compound & symmetry & functional & result \\
\hline
indium aluminum telluride (InAl$_{4}$Te$_{7}$) & Pmn2$_{1}$, No. 31 & r2SCAN+rVV10 & band gap pressure coefficient -64.7 meV/GPa; calculated hydrostatic deformation potential of the gap (dE_g/dlnV) 1.26 eV; calculated direct band gap deformation potential ∂E$_{g}$,dir/∂ln V 0.13 eV; volume scaling exponent of the magnetic moment 0.47; incompressibility K 19.5 GPa \\
cadmium zinc oxide (CdZnO$_{2}$) & Pmn2$_{1}$, No. 31 & r2SCAN meta-GGA & band gap pressure coefficient -1.6 meV/GPa; calculated hydrostatic deformation potential of the gap (dE_g/dlnV) 0.19 eV; calculated direct band gap deformation potential ∂E$_{g}$,dir/∂ln V 0.19 eV; incompressibility K 122 GPa \\
CaV3O(PO4)3 & P21 & r2SCAN+U & band gap pressure coefficient 5.4 meV/GPa; calculated hydrostatic deformation potential of the gap (dE_g/dlnV) -0.51 eV; calculated direct band gap deformation potential ∂E$_{g}$,dir/∂ln V -0.52 eV; volume scaling exponent of the magnetic moment 0.10; incompressibility K 94.6 GPa \\
barium tungsten nitride (Ba$_{5}$WN$_{5}$) & C2/m, No. 12 & r2SCAN+rVV10 & band gap pressure coefficient 13.6 meV/GPa; calculated hydrostatic deformation potential of the gap (dE_g/dlnV) -0.44 eV; calculated direct band gap deformation potential ∂E$_{g}$,dir/∂ln V -0.62 eV; incompressibility K 32.5 GPa \\
Co1 Lu2 O14 S2 Te2 & P$\bar{1}$, No. 2 & r2SCAN+U & band gap pressure coefficient -25.4 meV/GPa; calculated hydrostatic deformation potential of the gap (dE_g/dlnV) 0.98 eV; calculated direct band gap deformation potential ∂E$_{g}$,dir/∂ln V 1.25 eV; volume scaling exponent of the magnetic moment -0.03; incompressibility K 38.5 GPa \\
bismuth copper sulfide (BiCuS$_{2}$) & Pm, No. 6 & r2SCAN meta-GGA & band gap pressure coefficient -28.3 meV/GPa; calculated hydrostatic deformation potential of the gap (dE_g/dlnV) 1.19 eV; calculated direct band gap deformation potential ∂E$_{g}$,dir/∂ln V -5.54 eV; incompressibility K 42.0 GPa \\
C$_{32}$H$_{32}$ClN$_{4}$O$_{4}$Ru$_{2}$ & I$\bar{4}$, No. 82 & r2SCAN+rVV10 & band gap pressure coefficient -6.6 meV/GPa; calculated hydrostatic deformation potential of the gap (dE_g/dlnV) 0.11 eV; calculated direct band gap deformation potential ∂E$_{g}$,dir/∂ln V 0.11 eV; incompressibility K 16.5 GPa \\
GaNb4Te4Se4 & F-43m & r2SCAN+rVV10 & band gap pressure coefficient -16.5 meV/GPa; calculated hydrostatic deformation potential of the gap (dE_g/dlnV) 1.01 eV; calculated direct band gap deformation potential ∂E$_{g}$,dir/∂ln V 0.70 eV; volume scaling exponent of the magnetic moment 1.31; incompressibility K 60.9 GPa \\
Co(CH$_{4}$N$_{2}$S)$_{2}$(SCN)$_{2}$ & P$\bar{1}$, No. 2 & r2SCAN+rVV10 & band gap pressure coefficient -29.5 meV/GPa; calculated hydrostatic deformation potential of the gap (dE_g/dlnV) 0.61 eV; calculated direct band gap deformation potential ∂E$_{g}$,dir/∂ln V 0.54 eV; volume scaling exponent of the magnetic moment 0.07; incompressibility K 20.8 GPa \\
barium gallium telluride (BaGa$_{2}$Te$_{4}$) & P4/nbm, No. 125 & r2SCAN+rVV10 & band gap pressure coefficient -126 meV/GPa; calculated hydrostatic deformation potential of the gap (dE_g/dlnV) 3.22 eV; calculated direct band gap deformation potential ∂E$_{g}$,dir/∂ln V 3.26 eV; incompressibility K 25.5 GPa \\
C$_{6}$H$_{5}$BrN$_{2}$O & P2$_{1}$/c, No. 14 & r2SCAN+rVV10 & band gap pressure coefficient -161 meV/GPa; calculated hydrostatic deformation potential of the gap (dE_g/dlnV) 1.92 eV; calculated direct band gap deformation potential ∂E$_{g}$,dir/∂ln V 1.92 eV; incompressibility K 11.9 GPa \\
silver gold oxide (AgAuO$_{2}$) & P2$_{1}$/c, No. 14 & r2SCAN meta-GGA & band gap pressure coefficient -2.7 meV/GPa; calculated hydrostatic deformation potential of the gap (dE_g/dlnV) 0.20 eV; calculated direct band gap deformation potential ∂E$_{g}$,dir/∂ln V -0.48 eV; incompressibility K 73.1 GPa \\